## amorphous phase of In-Ga-Zn-O with 5:1:3 cation stoichiometry, Ga atom (bonded to 4 O; 3.49 Å from the defect) at an O vacancy (charge +2; the missing O was bonded to 1 Ga and 2 Zn; nearest metals Zn at 2.4 Å, Zn at 2.5 Å, Ga at 2.7 Å, In at 2.9 Å and Ga at 3.4 Å)
r2SCAN results
remark: such values missed their lab check; a learned potential made the glass
NQCC C_Q for Ga-71: 24.8 MHz
quadrupolar asymmetry parameter ηQ: 0.75

## amorphous Ga₂O₃, Ga atom (neighbours O at 1.76, 1.85 and 1.90 Å; H at 1.56 Å; nearest metal Ga at 3.10 Å; 1.56 Å from the defect) at an O vacancy holding two H (charge +2; as one H on metal and a hydroxyl; the missing O was bonded to 4 Ga; nearest metals Ga at 1.8 Å, Ga at 2.1 Å, Ga at 2.2 Å, Ga at 2.4 Å and Ga at 3.3 Å)
LAK on r2SCAN geometries results
remark: such values missed their lab check; a learned potential made the glass
NQCC C_Q for Ga-71: -27.7 MHz
quadrupolar asymmetry parameter ηQ: 0.29

## a-GaZnO (Ga:Zn = 2:1), Ga atom (bonded to 4 O; to 5 O without the defect; 2.30 Å from the defect) at an O vacancy holding one H (charge -1; as H on metal; the missing O was bonded to 3 Ga; nearest metals Ga at 1.9 Å, Ga at 1.9 Å, Ga at 2.3 Å, Zn at 3.2 Å and Ga at 3.3 Å)
LAK on r2SCAN geometries results
remark: such values missed their lab check; a learned potential made the glass; metals trap two of the electrons, and in HSE06 such forms are almost never as stable as charge +1
NQCC C_Q for Ga-71: 14.4 MHz

## amorphous In-Ga oxide (In:Ga = 3:1), Ga atom (bonded to 5 O at 1.90 to 1.98 Å), defect-free, quenched sample 2
r2SCAN results
remark: such values missed their lab check; a learned potential made the glass
NQCC C_Q for Ga-71: 12.2 MHz
quadrupolar asymmetry parameter ηQ: 0.04

## InGaZnO₄ (amorphous, quench rate = 270 K/ps), Ga atom (bonded to 4 O at 1.81 to 1.91 Å) (the higher in coupling of 2 such), sample 6, generated by quenching, no defect introduced
r2SCAN results
remark: such values missed their lab check; a learned potential made the glass
NQCC C_Q for Ga-71: 18.4 MHz
quadrupolar asymmetry parameter ηQ: 0.66

## amorphous phase of In-Ga-Zn-O with 1:1:4 cation stoichiometry, Ga atom (bonded to 4 O; 3.44 Å from the defect) at an O vacancy (charge +2; the missing O was bonded to 1 In and 3 Zn; nearest metals Zn at 2.0 Å, Zn at 2.3 Å, In at 2.4 Å, Zn at 2.6 Å and Zn at 3.3 Å)
HSE06 on r2SCAN geometries results
remark: such values missed their lab check; a learned potential made the glass
NQCC C_Q for Ga-71: -13.4 MHz

## amorphous phase of In-Ga-Zn-O with 2:1:1 cation stoichiometry, Ga atom (bonded to 4 O; 2.72 Å from the defect) at an O vacancy holding one H (charge -1; as H on metal; the missing O was bonded to 1 In and 2 Ga; nearest metals Ga at 1.9 Å, In at 2.0 Å, Ga at 2.7 Å, Zn at 3.1 Å and Zn at 3.3 Å)
HSE06 on r2SCAN geometries results
remark: such values missed their lab check; a learned potential made the glass; it may ionize in a larger cell; metals trap two of the electrons, and in HSE06 such forms are almost never as stable as charge +1
NQCC C_Q for Ga-71: -20.5 MHz

## amorphous phase of In-Ga-Zn-O with 2:1:2 cation stoichiometry, Ga atom (bonded to 4 O; 2.69 Å from the defect) at interstitial H (charge -1; as a hydroxyl; nearest metals Zn at 2.5 Å, In at 2.7 Å, Ga at 2.7 Å, Ga at 2.9 Å and Ga at 3.0 Å)
HSE06 on r2SCAN geometries results
remark: such values missed their lab check; a learned potential made the glass; it may ionize in a larger cell; metals trap two of the electrons, and in HSE06 such forms are almost never as stable as charge +1; includes a lasting rearrangement of the glass
NQCC C_Q for Ga-71: -17.5 MHz

## a-InGaO (In:Ga = 1:1), Ga atom (bonded to 4 O at 1.78 to 1.92 Å), sample 1, generated by quenching, no defect introduced
HSE06 on r2SCAN geometries results
remark: such values missed their lab check; a learned potential made the glass
NQCC C_Q for Ga-71: -25.3 MHz

## amorphous phase of In-Ga-Zn-O with 2:2:1 cation stoichiometry, Ga atom (bonded to 5 O; 3.66 Å from the defect) at interstitial H (charge +1; as a hydroxyl; nearest metals Ga at 2.4 Å, In at 2.5 Å, Ga at 2.5 Å, Zn at 2.6 Å and Ga at 2.9 Å)
r2SCAN results
remark: such values missed their lab check; a learned potential made the glass
NQCC C_Q for Ga-71: -8.4 MHz
quadrupolar asymmetry parameter ηQ: 0.25

## amorphous In-Ga oxide (In:Ga = 1:5), Ga atom (bonded to 4 O; to 5 O without the defect; 1.97 Å from the defect) at an O vacancy (charge +2; the missing O was bonded to 1 In and 2 Ga; nearest metals Ga at 2.0 Å, In at 2.4 Å, Ga at 2.5 Å, Ga at 3.4 Å and Ga at 3.7 Å)
LAK on r2SCAN geometries results
remark: such values missed their lab check; a learned potential made the glass; the structure isn't a minimum in HSE06; includes a lasting rearrangement of the glass
NQCC C_Q for Ga-71: 39.3 MHz

## amorphous Ga-Zn oxide (Ga:Zn = 5:1), Ga atom (bonded to 4 O; to 5 O without the defect; 2.32 Å from the defect) at an O vacancy holding two H (charge +2; as one H on metal and a hydroxyl; the missing O was bonded to 2 Ga and 2 Zn; nearest metals Ga at 1.8 Å, Zn at 2.2 Å, Ga at 2.3 Å, Zn at 2.5 Å and Ga at 3.2 Å)
HSE06 on r2SCAN geometries results
remark: such values missed their lab check; a learned potential made the glass
NQCC C_Q for Ga-71: 27.3 MHz

## amorphous phase of In-Ga-Zn-O with 1:3:6 cation stoichiometry, Ga atom (bonded to 4 O; 3.54 Å from the defect) at an O vacancy holding one H (charge -1; as H on metal; the missing O was bonded to 1 Ga and 3 Zn; nearest metals Ga at 1.7 Å, Zn at 2.0 Å, Zn at 2.7 Å, Zn at 3.1 Å and Zn at 3.2 Å)
HSE06 on r2SCAN geometries results
remark: such values missed their lab check; a learned potential made the glass; it may ionize in a larger cell; metals trap two of the electrons, and in HSE06 such forms are almost never as stable as charge +1
NQCC C_Q for Ga-71: 10.5 MHz

## amorphous In-Ga-Zn oxide (In:Ga:Zn = 1:3:2), Ga atom (bonded to 4 O at 1.80 to 1.84 Å), defect-free, quenched sample 1
HSE06 on r2SCAN geometries results
remark: such values missed their lab check; a learned potential made the glass
NQCC C_Q for Ga-71: 9.1 MHz

## amorphous phase of In-Ga-Zn-O with 1:1:2 cation stoichiometry, Ga atom (bonded to 4 O at 1.81 to 1.89 Å) (the lower in coupling of 2 such), sample 1, generated by quenching, no defect introduced
HSE06 on r2SCAN geometries results
remark: such values missed their lab check; a learned potential made the glass
NQCC C_Q for Ga-71: 14.5 MHz

## amorphous In-Ga-Zn oxide (In:Ga:Zn = 4:2:3), Ga atom (bonded to 5 O; 3.72 Å from the defect) at an O vacancy (charge 0; the missing O was bonded to 3 In; nearest metals In at 1.6 Å, In at 2.0 Å, In at 2.2 Å, Ga at 3.0 Å and Zn at 3.2 Å)
HSE06 on r2SCAN geometries results
remark: such values missed their lab check; a learned potential made the glass
NQCC C_Q for Ga-71: 18.1 MHz